Crystal & Space group & Case & Functional & Remark & Reduction of the lattice thermal conductivity at 300 K [%] & Added thermal resistivity at 300 K [m K/kW] \\
\hline
4H-SiC & P63mc & interstitial H, 4H polytype, charge -1, no free-carrier scattering, 1e20 defects/cm³, averaged over directions & PBEsol (partly with r2SCAN force constants) + T-matrix and Boltzmann transport & the same calculation in r2SCAN missed its lab check on dopants that give free carriers; the defect's scattering is probably a little low & 36 & 1.3 \\
IGZO (ZnInGaO4) & R3m & F_O defect, orientationally averaged, ordered configuration, Ga1Zn3-coordinated O site, defect charge +1, 1×10²⁰ defects per cm³, scattering by free carriers not included & PBEsol (partly with r2SCAN force constants) + T-matrix and Boltzmann transport & the same calculation in r2SCAN missed its lab check on dopants that give free carriers; the defect's scattering is probably a little low; the real, disordered material conducts heat much less well; probably a little high, from the phonon mesh & 13 & 6.5 \\
cubic diamond (carbon) & - & Pd_C defect, charge state +1, 1 unpaired electron, free-carrier scattering neglected, defect concentration 1 × 10²⁰ cm⁻³ & PBEsol (partly with r2SCAN force constants) + T-matrix and Boltzmann transport & the same calculation in r2SCAN missed its lab check on dopants that give free carriers; leaves out scattering by the defect's spin or reorientation; rough, as its spin state depends on the k-points & 84 & 2.3 \\